- Ta2WGe2Si4 (C222): DFT-LDA formation energy -0.4 eV/atom
- Mg₂AlNbO₆ (Fm-3m): MACE-MPA-0 (machine-learned potential) formation energy -2.5 eV/atom
- W₂PtPd₃ (Pmm2): DFT-LDA (remark: doubtful: it includes the strain energy of another functional's geometry) formation energy -0.2 eV/atom
- Zn3S2Se (Imm2): vdW-DF3-opt1 formation energy -0.8 eV/atom
- Sc₂Cl₂I₃Br (P1): PET-MAD-S 1.6+D3(BJ) (machine-learned potential) formation energy -2.0 eV/atom
- K₂TiRuC₆ (Fm-3m): OFR2 formation energy 1.4 eV/atom
- Pt₄Au (C2/m): hybrid DFT (HSE06) formation energy 0.0 eV/atom
- Al₆P₂As₃Sb (Pmm2): r2SCAN+rVV10 formation energy -0.6 eV/atom
- HfTiRuN₃ (I4mm): MACE-MPA-0 (machine-learned potential) formation energy -1.1 eV/atom
- Ag₂AuTlTiO₄ (P-42m): hybrid DFT (HSE06) formation energy -0.9 eV/atom
- TaTiN₂ (Cmc2₁): DFT-LDA formation energy -1.7 eV/atom
- RhAl₃S₆ (R-3): PET-OMat-S (machine-learned potential) formation energy -0.9 eV/atom
- Y2LuAlS6 (R3): hybrid DFT (HSE06) formation energy -2.0 eV/atom
- BaAg₂PtSi (I4mm): PET-OMAD-S (machine-learned potential) formation energy -0.4 eV/atom
- RbK₄CuSb₂ (R-3m): PBEsol+D3 formation energy -0.4 eV/atom
- Ti₂HfN₃ (Immm): DFT (r2SCAN) formation energy -1.9 eV/atom
- Ag2ZnHfTe4 (I-4): DFT (r2SCAN) formation energy -0.4 eV/atom
- Al₆P₃As₂Sb (P3m1): DFT (PBEsol) formation energy -0.4 eV/atom
- Zn₃CdSSe₃ (R3m): MS1 (remark: doubtful: it includes the strain energy of another functional's geometry) formation energy -0.4 eV/atom
- PdIn₂ (I4/mcm): optB88-vdW formation energy -0.4 eV/atom
- TaNb₂Mn₃Co₃Ga₃ (Imm2): MACE-MPA-0 (machine-learned potential) formation energy -0.3 eV/atom
- α-sodium aluminate (R-3m): DFT (PBEsol) formation energy -2.6 eV/atom [measured: NaAlO2 (Pna21): formation enthalpy = -1133 kJ/mol, or -2.936 eV/atom (298 K)]
- Tl₂Ga₂AlN₅ (R3m): DFT (PBEsol) formation energy -0.1 eV/atom
- AlLaSn (I4/mmm): AM05 (remark: doubtful: it includes the strain energy of another functional's geometry) formation energy -0.6 eV/atom
- MgZr₂C (R3m): rSCAN (remark: doubtful: it includes the strain energy of another functional's geometry) formation energy -0.6 eV/atom
- Sr₂Sn₄Te₅S (C2/m): DFT (PBEsol) formation energy -0.8 eV/atom
- SnGe₂ (I4₁/amd): DFT (r2SCAN) formation energy 0.1 eV/atom
- TiNb₂C₂ (Immm): SOGGA formation energy -0.7 eV/atom
- PdPt3S8 (P-3m1): rVV10 formation energy -0.4 eV/atom
- LaBi₂O₄Br (P4/mmm): DFT (PBEsol) formation energy -2.0 eV/atom
- BaSr₇Pb₁₆ (Pm): PET-OMat-S (machine-learned potential) formation energy -0.4 eV/atom
- Cd5ZnO6 (P-4m2): mBEEF formation energy -1.2 eV/atom